cristobalite-like GeSe$_2$ (No. 122), F at an interstitial site by r2SCAN+rVV10 => distance from the F atom to its nearest neighbour, Ge (charge +1) 1.84 Å, distance from the F atom to its nearest neighbour, Ge (charge -1) 1.87 Å